According to DFT (r2SCAN), a Ga atom (bonded to 4 O; 2.38 Å from the defect) at an O vacancy (charge +2; the missing O was bonded to 3 Ga; nearest metals Ga at 1.8 Å, Ga at 2.3 Å, Ga at 2.4 Å, Ga at 2.5 Å and In at 3.5 Å) in amorphous InGaO_x (In/Ga = 1/5) (remark: such values missed their lab check; a learned potential made the glass) has a ⁷¹Ga quadrupolar coupling constant C_Q of -16.8 MHz and a η (EFG) of 0.66.
According to HSE06 on r2SCAN geometries, an O atom (bonded to 3 Ga at 1.81 to 2.15 Å) in amorphous form of Ga2O3 (pristine structure from quench run 6) (remark: such values missed their lab check; a learned potential made the glass) has a C_Q(¹⁷O) of 3.71 MHz.
According to LAK on r2SCAN geometries, an In atom (bonded to 5 O; to 6 O without the defect; 2.58 Å from the defect) at an O vacancy holding one H (charge -1; as H on metal; the missing O was bonded to 4 In; nearest metals In at 2.2 Å, In at 2.3 Å, In at 2.5 Å, In at 2.6 Å and Ga at 3.5 Å) in amorphous In-Ga-Zn oxide (In:Ga:Zn = 3:1:1) (remark: such values missed their lab check, which had only other elements; a learned potential made the glass; it may ionize in a larger cell; metals trap two of the electrons, and in HSE06 such forms are almost never as stable as charge +1) has a quadrupole coupling constant C_Q of ¹¹⁵In of -180 MHz.
At the DFT-PBEsol level, the band of the rock of NH2 bonded to Si (4 modes per cell) at the reacting site before the step N-H* + SiMe3(NMe2) → N-SiMe2(NMe2)* + CH4 on β-phase Si3N4 (0001) surface with areal densities of 6.0 NH2/nm² and 6.0 NH/nm² (in-plane cell area of 1.5 nm²) (remark: not checked against measurements; rough, from few k-points) shows an IR intensity per cell summed over both in-plane directions of 580 km/mol.
At the r2SCAN with HSE06 band edges + a hydrogenic model with r2SCAN's band mass level, a substitutional Y impurity at the Zn site (Y_Zn) in zinc-blende ZnS (dopant-favourable growth limit, (Δμ_Y, Δμ_Zn) = (-3.08, 0) eV with respect to the elements) (remark: not checked against measurements) shows a formation energy E_f of the defect with charge 0 for a Fermi level at the top of the valence band of 2.88 eV.
At the detailed balance with unit sticking on RPBE//rev-vdW-DF2 level, adsorbed HCHO on Al/Ru-terminated RuAl(110) (remark: the same calculation in rev-vdW-DF2 missed its lab check on binding energies) shows a base-10 logarithm of the desorption rate constant in s⁻¹ at 200 °C of 8.1, a base-10 logarithm of the desorption rate constant in s⁻¹ at 300 °C of 9.7 and a base-10 logarithm of the desorption rate constant in s⁻¹ at 400 °C of 10.8.
According to DFT (r2SCAN), Y-substituted Hf site at the (110) twin boundary of monoclinic-phase HfO2 (substituting on the most open Hf site, charge -1, one solute atom per 1.15 nm²) (remark: not checked against measurements; no finite-size charge correction) has an energy of the segregated solute minus that of the solute on a substitutional site in bulk HfO2 of -0.10 eV.
At the PBEsol ΔSCF on r2SCAN geometries level, an O atom (bonded to 1 H at 0.98 Å, 1 Ti at 2.18 Å and 2 Zr at 2.32 to 2.50 Å; bonded to the added H; 2.0 Å into the amorphous ZrO2 from the electrode's outer plane) at interstitial H (2.0 Å into the amorphous ZrO2 from the electrode's outer plane) in a stack of amorphous ZrO2 between TiN(001) electrodes with 5.2 more O per nm² (remark: atoms' shifts narrowly missed their lab check; one small model of the interface; the oxide's binding energies are probably too high) shows an O 1s core-electron binding energy (CEBE) from the Fermi level, with one-line calibration to experiment of 531.69 eV.
At the transition-state theory on PBEsol with r2SCAN+rVV10's prefactor level, a Sn monomer on Cu(110) (remark: the same calculation in r2SCAN+rVV10 missed its lab check on barriers) shows an adatom hop rate per path along the second-easiest diffusion direction at 25 °C of 6.7e-10 s⁻¹, an adatom hop rate per path along the second-easiest diffusion direction at 100 °C of 1.4e-05 s⁻¹, an adatom hop rate per path along the second-easiest diffusion direction at 250 °C of 1.2 s⁻¹ and an adatom hop rate per path along the second-easiest diffusion direction at 400 °C of 670 s⁻¹.
According to r2SCAN+rVV10, the band of the symmetric Hf-O stretch of OH bonded to Hf (mixed with the bend of OH bonded to Hf; antisymmetric Al-O stretch of OH bonded to two Al; one mode per cell) at the reacting site after the step O-H* + O-Hf(OH)3* → (O)2Hf(OH)2* + H2O (earlier: HfCl4 binds at O-H and loses Cl as HCl, then H2O replaces the grafted group's Cl with OH, releasing HCl (three times)) on OH-terminated α-Al2O3(0001) with 15.3 bridging OH nm⁻² (in-plane cell area of 1.4 nm²) (remark: not checked against measurements; the product may have lower forms; less sure, as it couples to atoms that were held) has a per-cell infrared absorption intensity for light polarized normal to the surface of 100 km/mol.
According to PBEsol on rescaled r2SCAN geometries, a freestanding nanowire (growth direction [100], diameter 0.76 nm) of ScAl in Pm-3m, No. 221 (8 atoms per unit cell, composition Al4Sc4) has a g(EF), electronic density of states per atom at the Fermi level of 0.856 states/(eV atom).
At the DFT (r2SCAN) level, KTaO3 in Pm-3m (cubic perovskite structure, in shear on (001) along [110], other stresses relaxed) shows a ΔV/V0 at shear strain γ = 1.4% of 0.0 % and a ΔV/V0 at shear strain γ = 3.5% of 0.0 %.
According to ωB97M-V/SMD//B3LYP-D4, Ga–N bond cleavage in GaCl2(H2O)-NHGa(OH)2(H2O) (a cluster model of GaN) by HF in aqueous solution (3 additional explicit water molecules, 1 M etchant, pathway in which the metal first binds the incoming group) (remark: this method missed its lab check; includes the metal's uptake of water; the metal may hold too few waters; forms with a further bridge, which can be much lower, were left out) has an electronic energy ΔE of the prereaction complex referenced to the free reactants of -64.1 kJ mol⁻¹, an electronic energy change from the separated reactants to the first transition state (forming the Ga-F bond) of -63.0 kJ mol⁻¹, an Eel(intermediate) − Eel(separated reactants) with the bond intact and a new non-H2O ligand on the metal of -80.5 kJ mol⁻¹, an electronic energy ΔE of the second TS (rupture of the Ga–N bond) measured from the separated reactants of -23.4 kJ mol⁻¹ and an electronic energy of the exit-channel complex relative to the separated-reactant asymptote of -97.6 kJ mol⁻¹.
According to r2SCAN on HSE06 geometries, the As–Zn complex (As_N–Zn_Ga) in GaN (gallium nitride) (charge 0, spin 1/2, about Cs symmetry, nucleus: Zn with 3 N at 1.96 Å and 1 As at 2.37 Å, part of the defect, 2.37 Å from the atom with the most spin) has a zinc-67 nuclear quadrupole coupling constant (NQCC) of 51.2 MHz and a ∫(ρ↑ − ρ↓) dV over the atom's Voronoi cell of 0.099 electrons.
According to harmonic transition-state theory on optB88-vdW//rev-vdW-DF2, CH2CN* → CHCN* + H* on the Al-terminated NiAl(100) surface (remark: the same calculation in rev-vdW-DF2 missed its lab check on barriers) has a log10 of the forward rate constant in s⁻¹ at 200 °C of -2.2, a log10 of the forward rate constant in s⁻¹ at 300 °C of 0.7, a log10 of the forward rate constant in s⁻¹ at 400 °C of 2.7 and a common logarithm of the rate constant of the back reaction in s⁻¹ per site, at 300 °C and unit coverages of 0.9.
According to LC-ωPBE-D3(BJ)/SMD//B3LYP-D4, the wet-etch step hydrolysing the Ge-H bond of Ge(GeH3)3-H (Ge cluster model) with water and assisting NH3 (3 additional explicit water molecules, 1 M etchant, direct pathway without adduct formation) (remark: this method missed its lab check; ωB97M-V's barriers for Ge and SiGe are far above those from measured etch rates) has an overall free-energy barrier ΔG‡ (25 °C, largest climb from the reactants or any earlier minimum) of 146.9 kJ mol⁻¹ and a decadic logarithm of the Eyring–Polanyi rate per bond in s⁻¹ at 25 °C with etchant at 1 mol dm⁻³ of -13.0.
At the r2SCAN-D4/SMD//B3LYP-D4 level, cleavage of the Si–O bond in Si(CH3)(OH)2-OSiH3, a molecular model of low-k organosilicate glass, by the F⁻ ion in water (1 M etchant, no further explicit water, associative path) (remark: this method missed its lab check; the change with temperature is unreliable; with so few waters the barrier may be far off) shows a decadic logarithm of the Eyring–Polanyi rate per bond in s⁻¹ at 80 °C with etchant at 1 mol dm⁻³ of 7.5.
At the HSE06-D3(BJ)//r2SCAN+rVV10 level, the reaction Zr(C2H5)2* + F* + Zn(C2H5)2(g) → Zr(C2H5)3* + ZnF(C2H5)(g) at a top Zr atom (originally bonded to 6 F; already out on the surface, 6.4 Å from its lattice site) on fluorinated m-ZrO2(-111), F areal density 18.0 × 10¹⁴ cm⁻² (on a reconstructed surface, cell area 1.33 nm²) (remark: not checked against measurements; the last uptake includes an O atom's return to its site; the surface has many rebuilt forms, and lower ones may exist; the surface is metastable, as it has a lower form) shows a ligand-uptake reaction energy of 1.17 eV.
According to hybrid DFT (HSE06), a missing Si atom close to the Al2O3/Si(001) heterointerface (0.2 Å into the Si from interface 1, the upper (001) face of Si against Al2O3, at a site bonded to 2 O + 2 Si, Fermi level at the VBM of Si, against Si) (remark: one site in one model; includes a wider rearrangement of the stack; the carrier is trapped on other atoms nearby; its rebonding leaves an atom further out short of a bond; not checked against measurements) has a formation energy of the defect with charge q = -2 of 4.17 eV.
According to DFT (r2SCAN), interstitial Pt in a-SiN:H with 20 at.% H (charge state -1, averaged over the lowest-energy site in each cell) (remark: the glass is a bond-switching model; charge or spin leaves the guest in some cells) has a q_Bader(Pt) of -0.87 e and a net spin moment of 1 μ_B.
According to RPBE//rev-vdW-DF2, SiH3Cl adsorbed on Si-terminated C54-TiSi2(111) precovered with 4.4 CH3CH(CH3)O per nm² (1.36 nm² cell) (remark: the same calculation in rev-vdW-DF2 missed its lab check on clean surfaces; the surface itself rearranges; the layer rearranges into a lower form than its reference; an adsorbed state may be short-lived; the search may have missed a lower arrangement of the layer) has an adsorption energy E_ads (negative = bound) of 0.09 eV.
At the r2SCAN with a full core hole level, the O atom (of those within 4 Å) whose 1s level changes most at an O vacancy (charge 0) in low-density amorphous InGaZnO4 (4.75 g/cm³) (remark: such values missed their lab check; a learned potential made the glass; some sites aren't minima in HSE06; some sites include a lasting rearrangement of the glass) shows an O K-edge XAS centroid (528–548 eV, 1 eV broadening, calibrated to the measured ZnO peak), averaged over the 5 sites bonded to 2 In and 1 Zn of 538.36 eV, a normalized first moment of the O K-edge absorption spectrum over 528–548 eV (1 eV broadening, calibrated to the measured ZnO peak, 6-site average for O bound to 1 In, 1 Ga and 1 Zn) of 538.46 eV, a mean change in the oxygen K-edge X-ray absorption onset energy of the same atom on introducing the defect (32 sites) of -0.42 eV, a ΔE_onset (O K-edge XAS, same atom with defect minus without, min over 32 sites) of -1.38 eV, a defect-induced shift of the O K-edge XAS onset for the same atom (highest of 32 sites) of 0.25 eV and a standard deviation (1σ) of the O K-edge absorption onset shift over 32 sites of 0.40 eV.
At the DFT (r2SCAN) level, interstitial Br diffusion in WN (tungsten mononitride) in Pm-3m, No. 221 (Br on the N site with that atom kicked out in the ground state, at the highest saddle point for 3D diffusion, where Br has 5 N and 2 W neighbors) shows a nearest Br–N separation of 2.02 Å, a nearest Br–W separation of 2.43 Å, a distance between the Br atom and the closest N site of the perfect lattice of 1.34 Å and a Br jump distance of 0.69 Å.
According to rev-vdW-DF2, Ir(acac)3 adsorbed on Ir(211) precovered with 5.5 NH per nm² (1.82 nm² cell, acac: acetylacetonate) (remark: the layer rearranges into a higher form than its reference, and a lower one may exist; the search may have missed a lower arrangement of the layer) has a total net Bader charge summed over the adsorbate atoms of -0.22 e, a work function change upon adsorption, ΔΦ of -0.67 eV and a top harmonic vibrational frequency of the adsorbed species of 3109 cm^-1.
According to hybrid DFT (HSE06), an O vacancy with one H 3.2 Å away (charge 0; as H on metal; the missing O was bonded to 1 In and 2 Ga; the metals nearest to the vacant site are In at 1.6 Å, Ga at 2.0 Å, Ga at 2.7 Å, Ga at 3.5 Å and In at 3.7 Å) in amorphous InGaO_x (In/Ga = 1/1) (remark: not checked against measurements; a learned potential made the glass) has a relative energy referenced to the average of the two adjacent charge states (if positive, not stable at any Fermi level) of 1.15 eV.
According to r2SCAN + T-matrix and Boltzmann transport, Cu on B's site in BN in F-43m (charge -1, 1 unpaired electron, no free-carrier scattering, 1e20 defects/cm³) (remark: this method missed its lab check on dopants that give free carriers; the defect's scattering is probably a little low; leaves out scattering by the defect's spin or reorientation; rough, as its electronic state depends on the k-points; the force constants are rough) has a phonon thermal conductivity at 300 K with mean free paths limited to 20 nm by boundary scattering of 52.0 W m⁻¹ K⁻¹, a phonon thermal conductivity at 300 K with mean free paths limited to 100 nm by boundary scattering of 113 W m⁻¹ K⁻¹ and a phonon thermal conductivity at 300 K with mean free paths limited to 1000 nm by boundary scattering of 171 W m⁻¹ K⁻¹.
At the PBE0-D3(BJ)//ωB97X-D3(BJ) level, the gas-phase ligand exchange Al(CH3CH(CH3)O)(CH3)2 + SiCl(CH3)3 → Al(CH3CH(CH3)O)(CH3)Cl + Si(CH3)4 (remark: not checked against measurements) shows an enthalpy of activation at 298 K (singlet pathway, from separated reactants) of 78.7 kJ mol⁻¹.
According to HSE06-D3(BJ)//r2SCAN+rVV10, the etch step NF3(g) → F (on 1 Ni) + NF2 (on 1 Ni) (NF3 breaking its N-F bond) on adsorbate-free NiO(100) (surface area of 1.38 nm² per cell) (remark: not checked against measurements; a spin crossing wasn't calculated; no Hubbard U) has an activation barrier relative to the adsorbed state of 0.87 eV, a transition state energy with respect to the separated reactants of 0.58 eV, a reverse reaction barrier of 0.23 eV and an Ea,overall (largest rise from any state to a later one) of 0.87 eV.
According to optB86b-vdW on r2SCAN geometries, vacancy-mediated migration of Al in IrSi (iridium monosilicide) in Pnma, No. 62 (Si-site species + V_Si pair, cell setting b < a < c, chemical-potential range cut off by elemental precipitation or spontaneous vacancies, stability against other compounds not imposed) (remark: the same calculation in r2SCAN missed its lab check; diffusion in real samples may be far faster) has a Q with thermal equilibrium vacancies (Ir-rich limit) of 3.19 eV and a Q with thermal equilibrium vacancies (Si-rich limit) of 4.48 eV.
According to DFT (r2SCAN), the Ga–O complex (Ga_In–O_i) in bixbyite indium oxide (most stable geometry for each charge state) (remark: the supercell may bias an open shell's anisotropy; not checked against measurements) has a lowest principal elastic dipole moment at charge +1 and EF = Ev (positive sign: defect expands the lattice) of -2.5 eV, an elastic dipole P_mid (intermediate eigenvalue, positive for outward expansion of the crystal), charge +1, EF = VBM of 0.5 eV and an elastic dipole tensor, max. principal value (q = +1, EF at VBM, > 0 for expansion) of 5.3 eV.
According to LAK with a full core hole on r2SCAN geometries, an O atom (neighbours Ga at 1.83 Å (which has 4 O), Ga at 1.84 Å (4 O), Zn at 1.99 Å (4 O)) in amorphous In-Ga-Zn-O (In:Ga:Zn = 1:3:6) (sample 7, generated by quenching, no defect introduced, smeared by 1 eV, energy axis anchored to the peak position measured for ZnO) (remark: such values missed their lab check; a learned potential made the glass) has an O K-edge XANES onset energy at σ = 0.25 Mb of 532.54 eV, an intensity-weighted mean energy of the O K-edge absorption (528–548 eV) of 538.84 eV, an O K-edge XANES peak energy (peak 1 of 2) of 535.1 eV and an O K-edge XAS peak position (peak 2 of 2) of 538.4 eV.
According to r2SCAN ΔSCF on r2SCAN+rVV10 geometries, a C atom (bonded to H and 2 C, and to Si of the surface) of intact adsorbed acetylacetone (enol) on bare (11-20) face of 4H-SiC (adsorbed at a surface density of 0.93 × 10¹⁴ per cm²) (remark: at best metastable, as a reacted form is lower) has a C 1s BE (vs. E_vac of the adsorbate-free surface, one-point calibration to experiment) of 289.03 eV, a XPS chemical shift of C 1s from the substrate component of 1.22 eV, an initial-state part of BE(C 1s) − BE(substrate C 1s) of 0.59 eV and a core-hole screening contribution to the C 1s BE shift relative to the substrate signal of 0.63 eV.